DFT results

Ta₂Se₅ (Cmmm, No. 65) (at 2 GPa) was studied in WC, where its calculated VBM–CBM gap equals 0.00 eV.

Within TPSS, Sn₃HgS₄ (R-3m, No. 166) (remark: doubtful: so small a gap may close between the k-points) is found to have a calculated VBM–CBM gap of 0.02 eV.